Simulation summary

Compound, Case, Method, Remark, Lowest-formation-energy charge state with the Fermi level at the valence band edge of amorphous InGaZnO4 [e], Defect charge state with the Fermi level at the conduction band edge of amorphous InGaZnO4 [e]
oxygen vacancy (V_O) close to the interface between amorphous SiO2 and amorphous InGaZnO4, "z = 5.6 Å into a-SiO2 (z = 0 at interface 2), bonding neighbors: 2 Si", HISS, one site in one model; shallow levels aren't counted, 2, 0.00
near-interface Mg_Ga plus H in an a-Al2O3/a-InGaZnO4 stack, "within non-crystalline InGaZnO4, 2.3 Å from interface no. 1", HISS, one site in one model; shallow levels aren't counted; includes a wider rearrangement of the stack, 2, 0.00